First-principles data

Within DFT (PBEsol), Co3Ni4Pt3 (P3m1, no. 156) is found to have a volume of 12 Å³/atom.
Within HSE06 hybrid DFT, Fe2Ge2Yb (I4/mmm, no. 139) (treated as non-magnetic) is found to have a volume of 16 Å³/atom.
chalcopyrite copper aluminium ditelluride (under uniaxial strain of -0.8% in the [100] direction) was studied in r2SCAN meta-GGA, where its volume equals 27 Å³/atom.
Within MS1, AsAuN2Ti4 (P-6m2, no. 187) is found to have a volume of 13 Å³/atom.
Within r2SCAN meta-GGA, Ba2RhZnSe6 (Fm-3m) is found to have a volume of 26 Å³/atom.
Within rigid-ion Morse (force field), Ca2O3Zn (P-3m1, no. 164) is found to have a volume of 12 Å³/atom.
As2La2Pd (P63/mmc, no. 194) ((0001) biaxial strain, ε = +3%) was studied in r2SCAN meta-GGA, where its volume equals 26 Å³/atom.
C4Nb2TaW (R-3m, no. 166) (R-3m configuration, 20% heteroatomic pairs) was studied in r2SCAN meta-GGA, where its volume equals 11 Å³/atom.
Within DFT (PBEsol), GaPd2S3 (Cm, no. 8) is found to have a volume of 19 Å³/atom.
Within DFT (PBEsol), AlFeGe (I4mm, no. 107) is found to have a volume of 13 Å³/atom.
Within PET-OMAD-S (machine-learned potential), HgMgSe4Zn2 (Aem2, no. 39) is found to have a volume of 25 Å³/atom.
Within PET-MAD-S 1.6 (machine-learned potential), Ruddlesden–Popper O10Sr4Ti3 (under an applied pressure of 9 GPa) is found to have a volume of 12 Å³/atom.